Crystal & Space group & Theory & Enthalpy of mixing ΔH_mix from the Fm-3m end members GaN and GaAs [meV atom⁻¹] \\
\hline
Ga4As3N & Pm-3m & PET-OMat-S (machine-learned potential) & 323.0 \\